Simulation summary

- low quartz (SiO₂), C-H pair (C_Si–Hᵢ), charge +1, atom: O with 1 C at 1.29 Å and 1 Si at 1.70 Å, 1.3 Å from the defect: r2SCAN net Bader charge on O in the ground state -1.37 e, Δq_Bader(O) relative to the pristine bulk 0.25 e
- Cu [Fm-3m], O trapped at a vacancy, O next to 4 Cu: r2SCAN partial charge on oxygen from Bader analysis -1.03 e, Bader atomic volume of oxygen 10.2 Å^3
- hydroxylated (001) surface of anatase TiO₂ with 4.7 terminal OH groups per nm², surface O atom (bonded to Ti; accepting an H bond from N, accepting 2 H bonds from O; 0.2 Å below the adsorbate-free surface's top heavy atom) beside reacted BuNH2 (turned into C4H12N (with H from the slab, with no bond to the surface)), at a coverage of 0.78/nm²: r2SCAN on r2SCAN+rVV10 geometries (remark: the real surface's full reconstruction is left out; other products may be lower) O Bader charge (ground state) -1.11 e, final-state partial charge on O from Bader analysis, including the charge of the core hole -0.69 e
- Ru(0001), with a full layer of H in fcc hollows, O atom (bonded to Ru; one of 2 alike) of intact adsorbed RuO4, coverage 0.99 per nm²: r2SCAN on r2SCAN+rVV10 geometries (remark: at best metastable, as a reacted form is lower; a charge-transfer final state, so the main line may lie higher) final-state partial charge on O from Bader analysis, including the charge of the core hole -0.51 e, change in adsorbate Bader electron population from the ground state to the core-hole state (overestimates electron transfer) 0.91
- TiN(001)–amorphous HfO₂–TiN(001) junction with O added at an areal density of 5.2 nm⁻², O atom (bonded to 1 B at 1.42 Å, 1 Ti at 2.06 Å and 1 Hf at 2.12 Å; bonded to the added B; 1.9 Å into the amorphous HfO2 from the electrode's outer plane) at interstitial B (2.4 Å into the amorphous HfO2 from the electrode's outer plane) in a stack: r2SCAN (remark: one small model of the interface; the stack has a lower, rebuilt form; includes a wider rearrangement of the stack) O Bader charge (ground state) -1.51 e, screening charge (electrons gained) on the core-hole atom in bands within roughly 1 eV of E_F 0.00
- HfZrO₄ [Pc], Al-C pair (Al_Hf–C_O), polar orthorhombic, layer-by-layer Hf/Zr ordering on (001), defect charge +3, O site (nearest neighbors: 2 Hf at 2.04–2.13 Å, 1 Zr at 2.17 Å): r2SCAN O Bader charge (one atom, 3.8 Å from the defect center) -1.36 e, O Bader charge (one atom, 3.9 Å from the defect center) -1.32 e, O Bader charge (one atom, 5.2 Å from the defect center) -1.33 e, Zr Bader charge (one atom, 6.0 Å from the defect center) 2.68 e
- hydroxylated monoclinic HfO₂(-111) surface (2.3 terminal OH/nm², 2.3 bridging OH/nm²), surface O atom (bonded to Hf, and to Hf of the adsorbate; 0.1 Å above the adsorbate-free surface's top heavy atom) beside the adsorbed product of the step O-H* + O-HfCl3* → (O)2HfCl2* + HCl (earlier: HfCl4 binds at O-H and loses Cl as HCl), at a coverage of 0.76/nm²: r2SCAN on r2SCAN+rVV10 geometries (remark: the product may have lower forms) O Bader charge (ground state) -1.20 e, final-state partial charge on O from Bader analysis, including the charge of the core hole -0.72 e
- hydroxylated α-Al₂O₃(0001) termination with 15.3 μ-OH/nm², surface O atom (bonded to 2 Al, and to Hf of the adsorbate; accepting an H bond from O; level with the adsorbate-free surface's top heavy atom) beside the adsorbed product of the step O-H* + Hf(NEtMe)4 → O-Hf(NEtMe)3* + HNEtMe, at a coverage of 0.73/nm²: r2SCAN on r2SCAN+rVV10 geometries (remark: the product may have lower forms) O Bader charge (ground state) -1.53 e, final-state partial charge on O from Bader analysis, including the charge of the core hole -0.88 e